DFT results

Q: What does r2SCAN meta-GGA give for interstitial H in amorphous In-Si-Zn oxide (In:Si:Zn = 3:1:2) (remark: a learned potential made the glass; not checked against measurements; the RPA puts such levels lower in energy; some of its traps are shallow in r2SCAN, and may ionise in a larger cell)?
A: The standard deviation over sites of the transition level (+1/-1) is 0.26 eV and the standard deviation over sites of the transition level (+1/-1, after any downhill hop at each charge) is 0.25 eV.